DFT results

Within ωB97X-D3(BJ), gaseous SiCl3(SH) (name: trichloro(sulfanyl)silane) is found to have a center-to-ligand Si-Cl separation of 2.023 Å, a distance between the silicon and sulfur atoms of 2.097 Å, a smallest Cl–Si–Cl bond angle of 107 degrees, a maximum Cl–Si–Cl valence angle of 110 degrees, a smallest Cl–Si–S bond angle of 106 degrees and a ∠(Cl–Si–S)_max of 112 degrees. Within ωB97X-D3(BJ), the reaction SiH2Cl2(g) + SiHCl3(g) → SiH2ClSiCl3(g) + HCl(g) is found to have a first reactant's reacting Si–Cl bond length of 2.04 Å, a Mayer bond order in reactant 1 of the Si–Cl bond involved in the reaction of 1.18, a net charge on the Si atom in reactant 1 by Hirshfeld partitioning of 0.35 e, a H–Si bond length (reacting bond, second reactant) of 1.47 Å and a BO_Mayer(H–Si) of the reacting bond in reactant 2 of 0.94.